{"formula": "CHCHNH2 on a NiSi(010) surface terminated by both Ni and Si atoms (indexed with b < a < c)", "xc": "RPBE//rev-vdW-DF2", "remark": "the same calculation in rev-vdW-DF2 missed its lab check", "formation energy referenced to gas-phase CH4, NH3 and H2 [eV]": 2.63}